Calculations on W2Mn21C6 (tungsten manganese carbide) in No. 225 with r²SCAN yield a plasma energy of 1.12 eV, an rms band velocity at the Fermi level of 1.16 ×10⁵ m/s, a λ × ρ_0 of 50.1 ×10⁻¹⁶ Ω m² and a transport spin polarization of 53 %.
With r²SCAN, we obtain for LaGa2 intermetallic in No. 141 a plasma energy of 3.87 eV, an rms band velocity at the Fermi level of 4.97 ×10⁵ m/s, a λ × ρ_0 of 16.8 ×10⁻¹⁶ Ω m², a smallest intraband plasma frequency of 3.69 eV, a maximum plasma frequency of 3.95 eV and a product of bulk resistivity and mean free path (ρ_0λ) along the optimal axis of 16.5 ×10⁻¹⁶ Ω m².
Calculations on Y2Ni4GeAs3 in P-4m2 with r²SCAN yield a plasma energy of 3.72 eV, an rms band velocity at the Fermi level of 4.21 ×10⁵ m/s, a λ × ρ_0 of 16.1 ×10⁻¹⁶ Ω m², a smallest intraband plasma frequency of 2.84 eV, a maximum plasma frequency of 4.09 eV and a product of bulk resistivity and mean free path (ρ_0λ) along the optimal axis of 13.5 ×10⁻¹⁶ Ω m².
With r²SCAN, we obtain for ScMg2Rh in I4/mmm a plasma energy of 4.37 eV, an rms band velocity at the Fermi level of 6.14 ×10⁵ m/s, a λ × ρ_0 of 16.4 ×10⁻¹⁶ Ω m², a smallest intraband plasma frequency of 4.25 eV, a maximum plasma frequency of 4.61 eV and a product of bulk resistivity and mean free path (ρ_0λ) along the optimal axis of 14.0 ×10⁻¹⁶ Ω m².
Calculations on VMo4Ir5 in P4/mmm with r²SCAN yield a plasma energy of 6.94 eV, an rms band velocity at the Fermi level of 6.75 ×10⁵ m/s, a λ × ρ_0 of 7.45 ×10⁻¹⁶ Ω m², a smallest intraband plasma frequency of 5.47 eV, a maximum plasma frequency of 7.57 eV and a product of bulk resistivity and mean free path (ρ_0λ) along the optimal axis of 6.10 ×10⁻¹⁶ Ω m².
Calculations on Ta6Mo5Pd intermetallic in No. 71 with r²SCAN yield a plasma energy of 4.38 eV, an rms band velocity at the Fermi level of 5.27 ×10⁵ m/s, a λ × ρ_0 of 14.4 ×10⁻¹⁶ Ω m², a smallest intraband plasma frequency of 4.11 eV, a maximum plasma frequency of 4.84 eV and a product of bulk resistivity and mean free path (ρ_0λ) along the optimal axis of 12.4 ×10⁻¹⁶ Ω m².
With r²SCAN, we obtain for Ba2Zn4GaAl3 in P-4m2 a plasma energy of 5.19 eV, an rms band velocity at the Fermi level of 7.36 ×10⁵ m/s, a λ × ρ_0 of 13.9 ×10⁻¹⁶ Ω m², a smallest intraband plasma frequency of 4.44 eV, a maximum plasma frequency of 5.53 eV and a product of bulk resistivity and mean free path (ρ_0λ) along the optimal axis of 12.1 ×10⁻¹⁶ Ω m².
With r²SCAN, we obtain for YSc7 intermetallic in No. 71 a plasma energy of 1.84 eV, an rms band velocity at the Fermi level of 1.94 ×10⁵ m/s, a λ × ρ_0 of 30.1 ×10⁻¹⁶ Ω m², a smallest intraband plasma frequency of 1.25 eV, a maximum plasma frequency of 2.56 eV and a product of bulk resistivity and mean free path (ρ_0λ) along the optimal axis of 17.1 ×10⁻¹⁶ Ω m².
With r²SCAN, we obtain for Sc3AgO (scandium silver oxide) in No. 63 a plasma energy of 2.56 eV, an rms band velocity at the Fermi level of 2.27 ×10⁵ m/s, a λ × ρ_0 of 19.1 ×10⁻¹⁶ Ω m², a smallest intraband plasma frequency of 1.40 eV, a maximum plasma frequency of 2.99 eV and a product of bulk resistivity and mean free path (ρ_0λ) along the optimal axis of 14.4 ×10⁻¹⁶ Ω m².
With r²SCAN, we obtain for YHf2Ga4 intermetallic in No. 139 a plasma energy of 4.14 eV, an rms band velocity at the Fermi level of 4.81 ×10⁵ m/s, a λ × ρ_0 of 14.4 ×10⁻¹⁶ Ω m², a smallest intraband plasma frequency of 3.62 eV, a maximum plasma frequency of 5.03 eV and a product of bulk resistivity and mean free path (ρ_0λ) along the optimal axis of 10.3 ×10⁻¹⁶ Ω m².
Calculations on LaY2Pd intermetallic in No. 123 with r²SCAN yield a plasma energy of 3.21 eV, an rms band velocity at the Fermi level of 4.37 ×10⁵ m/s, a λ × ρ_0 of 21.4 ×10⁻¹⁶ Ω m², a smallest intraband plasma frequency of 2.35 eV, a maximum plasma frequency of 3.56 eV and a product of bulk resistivity and mean free path (ρ_0λ) along the optimal axis of 17.7 ×10⁻¹⁶ Ω m².
With r²SCAN, we obtain for V2CrAl intermetallic in No. 123 a plasma energy of 2.23 eV, an rms band velocity at the Fermi level of 2.49 ×10⁵ m/s, a λ × ρ_0 of 27.8 ×10⁻¹⁶ Ω m², a smallest intraband plasma frequency of 0.69 eV, a maximum plasma frequency of 2.68 eV and a product of bulk resistivity and mean free path (ρ_0λ) along the optimal axis of 19.2 ×10⁻¹⁶ Ω m².